Computed values

CuBiF4 [Cmmm], at 12 GPa by DFT-PBEsol (remark: doubtful) -> DOS within ~0.2 eV of EF 0.329 states/eV per atom
TiMoIr3Co3 [P-4m2], +1% biaxial strain in the (001) plane by PW91 -> DOS within ~0.2 eV of EF 0.683 states/eV per atom